Computed values

r2SCAN on r2SCAN+rVV10 geometries predicts that the reaction Si-O + HF → Si-F + H-O of one molecule with one Si-O bond in La2Si2O7 (amorphous) (at a representative 1.6 Å Si–O bond, with the attacked Si coordinated by 4 O, and the leaving O by 1 Si and 2 La at 124° and 134° to that bond) (remark: the same calculation in r2SCAN+rVV10 missed its lab check on reaction energies; a learned potential made the glass; other bonds change too; the search is unsure in glasses with a metal; the molecule splits at another bond first) has a reaction energy (from the free gas and the empty glass, negative if favourable) of -0.28 eV.
DFT (PBEsol) predicts that the band of the Si-O stretch of OH bonded to Si (mixed with the Si-O stretch of O bonded to Hf and Si; one mode per cell) at the reacting site before the step O-H* + (O)2HfCl2* → (O)3HfCl* + HCl (earlier: HfCl4 binds at O-H and loses Cl as HCl, then the grafted group loses Cl as HCl to another O-H) on amorphous SiO2 with 4.1 OH/nm² (in-plane cell area of 1.5 nm²) (remark: not checked against measurements; one small patch, and a learned potential made the glass; rough, from few k-points) has an infrared intensity (per cell, summed over both in-plane directions) of 600 km/mol.
r2SCAN+rVV10 on rev-vdW-DF2 geometries gives an ordered monolayer of the phosphonic acid C7H9O3P (R-PO(OH)2 → RPO3H* + H*, R = benzyl, H* on a surface anion) on bare AlN(10-10) (remark: not checked against measurements; a small difference, which magnifies errors; at one density or more, protons moved, so the layer isn't quite the equation's product) a reaction energy per added molecule (on going from 2.59 to 3.24 per nm², negative if favourable) of -6.8 eV.
r2SCAN+rVV10 predicts that zinc blende Al0.67Sc0.33N with Ti on 8.33% of the cation sites and C on 8.33% of the anion sites (stress-free, one quasi-random Al28Sc16Ti4C4N44 cell) has a volume per cation site of 23.76 Å³.
LDA on r2SCAN+rVV10 geometries gives a freestanding (110)-oriented rutile GeO2 (P42/mnm) film 6 cation layers thick (bare 2×1 supercell of 36 Å² with 1 Si substituting for Ge, dopants at mid-film) (remark: not checked against measurements) a solution energy (taking up α-cristobalite and giving off rutile GeO2) of 0.260 eV per Si and a magnitude of the change on doping in the vacuum-level step of 0.05 eV.
DFT (r2SCAN) predicts that Ga-site Zn at a full basal ⟨a⟩ screw dislocation in GaN (No. 186) (Burgers vector 1/3⟨11-20⟩, line along ⟨11-20⟩, core structure: shuffle set, in the middle of a six-membered ring, one defect per 12.7 Å of line) (remark: not checked against measurements) has a transition level above the bulk valence band (0/-1, at the core) of 0.38 eV and a transition level above the bulk valence band (0/-1, in the bulk) of 0.18 eV.
PBEsol ΔSCF on r2SCAN+rVV10 geometries predicts that a surface In atom (bonded to 3 P, and to O of the adsorbate; 0.4 Å below the adsorbate-free surface's top heavy atom) beside reacted H2O2 (split into O (on P) and H2O (on In)) on clean InP(110) slab (0.68 nm⁻² coverage) (remark: its lab check passed, but had no case like this; other products may be lower) has a core-level In 3d5/2 binding-energy shift (relative to the substrate's own line) of -0.01 eV.
hybrid DFT (HSE06) gives tungsten at the hafnium position adjacent to yttrium at the hafnium position in monoclinic HfO2 (No. 14) (charge -1, spin 1, about C1 symmetry, nucleus: W with 7 O at 1.99 to 2.19 Å, part of the defect and with the most spin) (remark: transition-metal guests' couplings missed their lab check; much of the isotropic part may be the PAW potential's error; the PAW potential made test molecules' isotropic parts too large; the orbital term is left out, and may be large; the isotropic part lacks core polarization; in a test radical the isotropic part was over 25% off the all-electron value) a principal ¹⁸³W hyperfine value (smallest in size) of -159 MHz, a principal ¹⁸³W hyperfine value (middle in size) of -179 MHz and a principal ¹⁸³W hyperfine value (largest in size) of -199 MHz.
DFT (r2SCAN) gives an O atom (bonded to 1 In, 1 Ga and 1 Zn; 2.59 Å from the defect) at an O vacancy (charge 0; the missing O was bonded to 2 In and 2 Ga; nearest metals Ga at 1.6 Å, In at 2.0 Å, In at 2.2 Å, Ga at 2.2 Å and Zn at 3.5 Å) in amorphous In-Ga-Zn oxide (In:Ga:Zn = 2:3:1) (remark: such values missed their lab check; a learned potential made the glass) a quadrupole coupling C_Q of ¹⁷O of 2.60 MHz and a field-gradient asymmetry η of 0.65.
LAK on r2SCAN geometries gives 4H-SiC (P63mc) with O on 6.25% of the C sites (3.0×10²¹ cm⁻³) (periodic array of neutral dopants, site beside 4 Si (hexagonal), at the undoped r2SCAN lattice, site symmetry m, no spin-orbit coupling) (remark: not checked against measurements; the structure may be peculiar to so small a cell; another form is close in energy, and other methods may prefer it) a shift of the valence band edge on doping (aligned at the host's cores) of -0.186 eV, a spectral weight kept by the valence band edge of 82 % and a share of the valence band edge on O of 1.0 %.
hybrid DFT (HSE06) predicts that C on O's site next to Hf on Zr's site in monoclinic ZrO2 (P21/c) (charge +1, spin 1/2, on the O site with 3 Zr at a mean 2.09 Å, about C1 symmetry, nucleus: O with 2 Zr at 2.06 to 2.11 Å and 1 Hf at 2.08 Å, 2.77 Å from the atom with the most spin) has an isotropic ¹⁷O hyperfine coupling a of -11.2 MHz, an axial ¹⁷O hyperfine coupling b (A∥ = a + 2b) of -3.97 MHz, a quadrupole coupling eQVzz/h of ¹⁷O of -0.91 MHz, a field-gradient asymmetry η of 0.51, a net spin on the atom (in its Voronoi cell) of 0.026 electrons and a net s spin on the atom (in its PAW sphere) of 0.001 electrons.
r2SCAN+rVV10 predicts that ZrCl4(ads) on bare α-phase Al2O3(1-102) (molecular adsorption, coverage 0.82 nm⁻²) has a deformation energy of the surface of 1.79 eV, a deformation energy of the adsorbate of 2.14 eV, an interaction energy of the deformed adsorbate and surface of -7.58 eV, a nonlocal dispersion term of the adsorption energy of -0.61 eV, a zero-point energy change on adsorption of 0.05 eV and a highest harmonic wavenumber of the adsorbate of 395 cm-1.
DFT (r2SCAN) predicts that an extra Rh atom in amorphous GeS2 (charge +2, mean over cells' lowest sites) (remark: this method missed its lab check; a learned potential made the glass; the guest binds to a flaw of the glass in some cells; an electronic state is unsure; charge or spin leaves the guest in some cells) has a distance from Rh to its nearest atom of 2.31 Å.
DFT (PBEsol) predicts that wurtzite GaN with 8.33% Li and 16.7% Zr on the cation sublattice (cell and ions relaxed to zero stress, single Ga36Zr8Li4N48 SQS cell) (remark: the same calculation in r2SCAN+rVV10 missed its lab check) has an optical permittivity perpendicular to c of 6.38 and an optical permittivity along c of 6.57.
r2SCAN ΔSCF predicts that C on N's site next to O on N's site in h-BN (P63/mmc) (at the measured lattice, charge 0, atom: C with 3 B at 1.43 to 1.48 Å, part of the defect) (remark: such values missed their lab check) has a core-level C 1s binding-energy shift (relative to C on N's site at charge -1) of 1.36 eV, an initial-state part of the C 1s shift (relative to C on N's site at charge -1) of 1.30 eV and a final-state (screening) part of the C 1s shift (relative to C on N's site at charge -1) of 0.06 eV.
hybrid DFT (HSE06) gives strontium at the silicon position in β-N4Si3 (No. 176) (relaxed off-site Sr, interstitial–vacancy-like configuration, defect charge -2) (remark: its small supercell probably lowers the symmetry) a distance from Sr to N (the nearest N among the neighbors of Sr and of its starting site) of 2.33 Å, a stretching force constant between Sr and N (the nearest N among the neighbors of Sr and of its starting site) of 6.3 eV/Å², a distance from Sr to N (the 2nd to 3rd nearest N among the neighbors of Sr and of its starting site) of 2.46 Å, a stretching force constant between Sr and N (the 2nd to 3rd nearest N among the neighbors of Sr and of its starting site) of 3.0 eV/Å², a distance from Sr to N (the 4th nearest N among the neighbors of Sr and of its starting site) of 2.50 Å and a stretching force constant between Sr and N (the 4th nearest N among the neighbors of Sr and of its starting site) of 2.9 eV/Å².